First-principles data

Compound, Symmetry, System, Functional, Remark, Substitutional energy [eV]
monoclinic Al6N2P3As, "Cm, no. 8", "Al-site Zn (Zn_Al) (site 6 of 6), 1 in 18", PET-OMAD-S (machine-learned potential), -, 1.31
K2PdF3Cl, Amm2, "Cu substituting for Pd, 1 in 4", GGA-PBEsol, -, -0.45
orthorhombic SrCu2O3 (strontium copper oxide), "Cmmm, no. 65", "Cu-site Sc (Sc_Cu), 1 in 12", LDA, doubtful: it includes the strain energy of another functional's geometry, -6.42
tetragonal Ca6YSe8 (calcium yttrium selenide), "I4/mmm, no. 139", "Ca-site Cd (Cd_Ca), 1 in 12", rev-vdW-DF2, -, 3.44